Calculated properties

[RPBE//r²SCAN+rVV10] F-covered Si(111), reaction H(g) + F* → HF(g) (abstraction by a radical) at a surface Si atom, 1.15 nm² cell (remark: not checked against measurements): pre-reaction adsorption energy, negative when bound = 0.06 eV, energy of reaction from isolated reactants to adsorbed products, before any product desorbs = -0.50 eV, E_des (product) = 0.02 eV
[r2SCAN] zirconium disilicide (ZrSi2) (#63), He trapped at a vacancy of Si, most stable Si vacancy site, He with 4 Zr and 6 Si neighbors: q_Bader(He) = -0.11 e, Bader atomic volume of helium = 5.9 Å³
[r²SCAN on HSE06 geometries] quartz-type germanium(IV) oxide, Y atom occupying a Ge lattice site, charge +1, spin 1, about C1 symmetry, nucleus: O with 2 Ge at 1.75 to 1.76 Å, 5.36 Å from the atom with the most spin (remark: a lower, rearranged state exists; the ground state is unsure): ¹⁷O quadrupolar coupling constant CQ = -6.99 MHz, ∫(ρ↑ − ρ↓) dV over the atom's Voronoi cell = 0.033 electrons
[binary-encounter-Bethe (BEB) theory on G0W0 levels//ωB97X-D3(BJ)] gaseous Al(vinyl), name: vinylaluminium (remark: not checked against measurements): incident electron energy at maximum ionization cross section = 58 eV
[LAK on r²SCAN geometries] Te-substituted AlSb (F-43m, Sb-site dopant fraction 6.25%, dopant concentration 1.1×10²¹ cm⁻³), neutral dopants in a periodic supercell, lattice constants fixed at the undoped r2SCAN+rVV10 values, without SOC (remark: the same calculation in HSE06 missed its lab check): calculated Eg(doped) − Eg(undoped), taken between host-like band edges = 0.024 eV
[PBEsol on r²SCAN geometries] metallic silver (Ag) (#225), vacancy-mediated Fe diffusion, substitutional on the Ag site, paired with V_Ag (remark: not checked against measurements): migration energy for three-dimensional diffusion = 0.86 eV, peak energy of the highest impurity–vacancy exchange step, measured from the most strongly bound impurity–vacancy pair = 0.86 eV, solute–vacancy binding energy (positive = attractive) = -0.02 eV
[HSE06-D3(BJ)//r²SCAN+rVV10] fluorinated monoclinic ZrO2(001), with 7.5 bridging F per nm², etch step HF(g) → F (on 1 Zr) + H (on 1 O) (HF splitting its H-F bond, starting over Zr and O), cell area 1.07 nm² (remark: not checked against measurements): reaction energy from separated reactants to product = -1.41 eV
[r²SCAN ΔSCF on r²SCAN+rVV10 geometries] fluorinated monoclinic HfO2(-111), with 18.3 F per nm², surface Hf atom (bonded to 3 O and 4 F, and to N of the adsorbate; 1.8 Å below the adsorbate-free surface's top heavy atom) beside intact adsorbed NMe3, coverage 0.76 per nm² (remark: its lab check passed, but had no case like this; the surface is metastable, as it has a lower form; a bond of the surface opens; less sure for a transition metal in a compound): hafnium 4f7/2 core-electron binding energy shift (ΔCEBE) from the same level in the substrate = 1.07 eV, Hf 4f7/2 core-level shift excluding final-state screening, relative to the same line of the substrate = 0.96 eV, relaxation contribution to the Hf 4f7/2 chemical shift with respect to the substrate peak = 0.11 eV